{"compound": "unsupported (011) nanosheet comprising 3 cationic layers of orthorhombic Pbcn-ZrO2", "system": "indices defined for lattice constants 5.0, 5.6, 5.2 Å, nothing adsorbed", "method": "PBEsol in Quantum ESPRESSO on r²SCAN+rVV10 geometries", "remark": "not checked against measurements; the Pbcn crystal isn't quite a minimum; the film left that phase as it relaxed, and what it became depends on the search", "slab energy in excess of the bulk crystal divided by the total area of both surfaces [J m-2]": 1.300}
{"compound": "isolated slab with 8 metal-atom layers built from bulk ferroelectric Pca21 Hf0.5Zr0.5O2 in the (100) orientation", "system": "polar axis ∥ c, alternating Hf/Zr planes, relaxed in-plane cell, as-cut areas, clean, +/− faces from as-cut P", "method": "r²SCAN on r²SCAN+rVV10 geometries", "remark": "not checked against measurements; the film left that phase as it relaxed, and what it became depends on the search", "slab energy in excess of the bulk crystal divided by the total area of both surfaces [J m-2]": 1.263, "excess energy over the monoclinic bulk crystal (space group P21/c) [meV per cation]": 305.8, "vacuum level of the positively polarized surface relative to the negatively polarized surface [eV]": 0.00}
{"compound": "isolated slab with 4 metal-atom layers built from bulk ferroelectric Pca21 HfO2 in the (001) orientation", "system": "polar axis [001], clean surfaces, cell relaxed in plane, unrelaxed areas, surfaces named by the polarization before relaxation", "method": "HSE06 on r²SCAN+rVV10 geometries", "remark": "not checked against measurements; the film left that phase as it relaxed, and what it became depends on the search", "slab energy in excess of the bulk crystal divided by the total area of both surfaces [J m-2]": 1.017, "excess energy over the monoclinic bulk crystal (space group P21/c) [meV per cation]": 488.1, "vacuum level of the positively polarized surface relative to the negatively polarized surface [eV]": 0.00}